DFT results

Task: estimate the r2SCAN+rVV10 result for KBaHgAs (F-43m).
Answer: electron effective mass 0.21 m₀